PBEsol gives a (0 0 1)-oriented surface of NiPdGe (space group P4/nmm) (18.6 Å film) an electronic DOS in a window of about ±0.2 eV centered on the Fermi energy of 0.176 states/eV per atom. PBEsol gives a (11-20)-oriented surface of Sb2InP3 (space group P-6m2) (6.9 Å film) (remark: doubtful) an electronic DOS in a window of about ±0.2 eV centered on the Fermi energy of 0.301 states/eV per atom. r²SCAN predicts that a (11-20)-oriented surface of NbTiZrN3 (space group P3m1) (4.6 Å film) has an electronic DOS in a window of about ±0.2 eV centered on the Fermi energy of 0.593 states/eV per atom. PBE gives a (0 0 1)-oriented surface of rutile vanadium(IV) oxide (5.7 Å film) an electronic DOS in a window of about ±0.2 eV centered on the Fermi energy of 0.494 states/eV per atom, a near-EF spin polarization of 99.10 % and a largest single-site spin moment (m_max) of 0.857 μ_B. PBE gives a (11-20)-oriented surface of Al2InN2As (space group P3m1) (8.7 Å film) an electronic DOS in a window of about ±0.2 eV centered on the Fermi energy of 0.064 states/eV per atom. RPBE gives rutile iridium(IV) oxide an electronic DOS in a window of about ±0.2 eV centered on the Fermi energy of 0.515 states/eV per atom. PBEsol gives a (100) film of TaW (about 8 Å thick, with Nb for the outermost Ta) an electronic DOS in a window of about ±0.2 eV centered on the Fermi energy of 1.035 states/eV per atom. PBEsol gives Ni4Pt (space group C2/m) an electronic DOS in a window of about ±0.2 eV centered on the Fermi energy of 1.572 states/eV per atom, a near-EF spin polarization of -73.95 % and a largest single-site spin moment (m_max) of 0.654 μ_B. PBEsol predicts that a (11-20)-oriented surface of NiFeMn (space group P3m1) (6.1 Å film) (remark: doubtful: a missing or small moment may come from starting with too little spin, or none) has an electronic DOS in a window of about ±0.2 eV centered on the Fermi energy of 1.616 states/eV per atom. r2SCAN+D3(BJ) predicts that the (111) surface of Au (space group Fm-3m) (11.8 Å film) has an electronic DOS in a window of about ±0.2 eV centered on the Fermi energy of 0.286 states/eV per atom. r²SCAN predicts that InAu (space group P4/mmm) has an electronic DOS in a window of about ±0.2 eV centered on the Fermi energy of 0.281 states/eV per atom and a ⟨vF⟩ of 12.27 10⁵ m/s. PBEsol gives a (11-20)-oriented surface of NiCoFe (space group P3m1) (6.1 Å film) an electronic DOS in a window of about ±0.2 eV centered on the Fermi energy of 1.207 states/eV per atom, a near-EF spin polarization of -72.60 % and a largest single-site spin moment (m_max) of 2.906 μ_B. r²SCAN predicts that a (0 0 1)-oriented surface of Bi2Sn2Ni3 (space group C2/m) (5.2 Å film) has an electronic DOS in a window of about ±0.2 eV centered on the Fermi energy of 0.552 states/eV per atom. PBEsol predicts that a (1 0 0)-oriented surface of InNi2La2 (space group P4/mbm) (15.0 Å film) has an electronic DOS in a window of about ±0.2 eV centered on the Fermi energy of 0.743 states/eV per atom. PBE predicts that Fe (elemental iron) (space group Fm-3m) (remark: doubtful) has an electronic DOS in a window of about ±0.2 eV centered on the Fermi energy of 1.609 states/eV per atom and a ⟨vF⟩ of 3.763 10⁵ m/s. r²SCAN gives MoTaCN (space group P-6m2) an electronic DOS in a window of about ±0.2 eV centered on the Fermi energy of 0.458 states/eV per atom and a ⟨vF⟩ of 5.149 10⁵ m/s. PBE predicts that a (1 0 0)-oriented surface of Ti5C2N3 (space group C2/m) (17.5 Å film) has an electronic DOS in a window of about ±0.2 eV centered on the Fermi energy of 0.438 states/eV per atom. PBE predicts that a (0001)-oriented surface of hexagonal close-packed elemental lead (8.8 Å film) has an electronic DOS in a window of about ±0.2 eV centered on the Fermi energy of 0.937 states/eV per atom. LDA predicts that a (1 1 1)-oriented surface of body-centered cubic columbium (4.8 Å film) has an electronic DOS in a window of about ±0.2 eV centered on the Fermi energy of 0.929 states/eV per atom. r2SCAN+D3(BJ) gives a (11-20)-oriented surface of SrSi2 (strontium disilicide) (space group R-3m) (3.9 Å film) (remark: doubtful) an electronic DOS in a window of about ±0.2 eV centered on the Fermi energy of 0.244 states/eV per atom. PBEsol gives the (110) surface of B2 ZrRu (space group Pm-3m) (4.6 Å film) an electronic DOS in a window of about ±0.2 eV centered on the Fermi energy of 0.690 states/eV per atom. LDA gives a (0 1 0)-oriented surface of PdPTe (space group Cm) (3.6 Å film) an electronic DOS in a window of about ±0.2 eV centered on the Fermi energy of 0.415 states/eV per atom. r²SCAN gives a (100) film of Fe3C (about 8 Å thick, with Ru for the outermost Fe) an electronic DOS in a window of about ±0.2 eV centered on the Fermi energy of 0.614 states/eV per atom, a near-EF spin polarization of -23.15 % and a largest single-site spin moment (m_max) of 3.002 μ_B. PBEsol predicts that a (010) thin film of NiPtSi2 (about 12 Å thick (on the ordered crystal's own axes), with Co for the outermost Pt) has an electronic DOS in a window of about ±0.2 eV centered on the Fermi energy of 0.438 states/eV per atom.